Al₆Fe₆Ti (Immm) | DFT (r2SCAN) | average Bader volume of Ti 11.8 Å^3 | average Bader volume of Fe 17.5 Å^3 | average Bader volume of Al 9.6 Å^3
La₃MgZn (Cmcm) | DFT (r2SCAN) | average Bader volume of La 32.1 Å^3 | average Bader volume of Mg 26.0 Å^3 | average Bader volume of Zn 31.3 Å^3
ZrTi2Co (Pnma) | DFT (r2SCAN) | average Bader volume of Zr 17.8 Å^3 | average Bader volume of Ti 13.8 Å^3 | average Bader volume of Co 22.0 Å^3
Ge₂LaPt₅ (Immm) | DFT (r2SCAN) | average Bader volume of La 20.3 Å^3 | average Bader volume of Pt 19.3 Å^3 | average Bader volume of Ge 12.6 Å^3
GaNi₁₂Ti₃ (P-6m2) | DFT (r2SCAN) | average Bader volume of Ti 8.8 Å^3 | average Bader volume of Ni 11.9 Å^3 | average Bader volume of Ga 11.0 Å^3
Bi₂CaPd₂ (P2₁/m) | DFT (r2SCAN) | average Bader volume of Ca 15.5 Å^3 | average Bader volume of Pd 23.8 Å^3 | average Bader volume of Bi 30.5 Å^3
C₁₆H₁₂O₂S (P-1) | r2SCAN+rVV10 | average Bader volume of C 11.0 Å^3 | average Bader volume of H 6.4 Å^3 | average Bader volume of O 18.1 Å^3 | average Bader volume of S 7.0 Å^3
AuMg₄Sn₂ (Cmmm) | DFT (r2SCAN) | average Bader volume of Mg 7.4 Å^3 | average Bader volume of Au 42.6 Å^3 | average Bader volume of Sn 42.8 Å^3
La4Ag3Au (P4/mmm) | DFT (r2SCAN) | average Bader volume of La 24.4 Å^3 | average Bader volume of Ag 30.5 Å^3 | average Bader volume of Au 31.6 Å^3
ZnGe14Si17 (Pm) | DFT (r2SCAN) | average Bader volume of Zn 18.4 Å^3 | average Bader volume of Ge 23.0 Å^3 | average Bader volume of Si 20.1 Å^3
BaIn₂SrZn₂ (P-3m1) | DFT (r2SCAN) | average Bader volume of Ba 31.4 Å^3 | average Bader volume of Sr 19.2 Å^3 | average Bader volume of Zn 26.5 Å^3 | average Bader volume of In 35.3 Å^3
Cu₃Ga₃Mg (R-3) | DFT (r2SCAN) | average Bader volume of Mg 6.1 Å^3 | average Bader volume of Cu 16.4 Å^3 | average Bader volume of Ga 18.0 Å^3
FeNi₉Si₂ (P4/mmm) | DFT (r2SCAN) | average Bader volume of Fe 9.9 Å^3 | average Bader volume of Ni 10.6 Å^3 | average Bader volume of Si 10.9 Å^3
Hf3ZrN4 (P63/mmc) | DFT (r2SCAN) | average Bader volume of Hf 10.9 Å^3 | average Bader volume of Zr 12.9 Å^3 | average Bader volume of N 12.0 Å^3
AuCu₄La₂Sn₃ (P-4m2) | DFT (r2SCAN) | average Bader volume of La 23.0 Å^3 | average Bader volume of Cu 16.3 Å^3 | average Bader volume of Au 24.2 Å^3 | average Bader volume of Sn 24.6 Å^3
Br₆NaTeTl (P-31c) | r2SCAN+rVV10 | average Bader volume of Na 9.5 Å^3 | average Bader volume of Tl 32.3 Å^3 | average Bader volume of Te 19.8 Å^3 | average Bader volume of Br 41.0 Å^3